{"compound": "SnZrBa2O6", "space_group": "P4/mmm", "method": "GGA-PBEsol", "volume [Å³/atom]": 14.3}
{"compound": "MoAs", "space_group": "I41md", "method": "LDA (VWN)", "density of states within about 0.2 eV of the Fermi level [states/eV per atom]": 0.709, "mean Fermi velocity [10⁵ m/s]": 3.442}
{"compound": "Hf4CO3", "space_group": "Pmmm", "method": "GGA-PBE", "volume [Å³/atom]": 12.1}
{"compound": "W7Ta", "space_group": "C2/m", "system": "-0.75% (001) biaxial strain", "method": "GGA-PBEsol", "lattice constant a [Å]": 10.43, "lattice constant b [Å]": 8.889, "lattice constant c [Å]": 2.762, "density [g/cm³]": 19.33, "mean distance to the nearest neighbour [Å]": 2.707, "shortest distance from W to its first shell of neighbours [Å]": 2.700}
{"compound": "Ga2AsSb", "space_group": "Pmm2", "system": "-2.4% (100) biaxial strain", "method": "GGA-PBE", "longest distance from As to its first shell of neighbours [Å]": 2.542, "strain normal to the (100) plane [%]": 1.484}
{"compound": "SnCuO2", "space_group": "P4mm", "method": "r2SCAN+rVV10", "mean Fermi velocity [10⁵ m/s]": 4.583}
{"compound": "TiZrBa2O6", "space_group": "Fm-3m", "method": "GGA-PBEsol", "energy of formation [eV/atom]": -3.31}
{"compound": "WCa2TeO8", "space_group": "I-4", "system": "-3% (100) biaxial strain", "method": "MACE-MPA-0 (machine-learned potential)", "energy relative to the unstrained cell [meV/atom]": 1.181, "mean in-plane stress, positive in tension [GPa]": 1.291}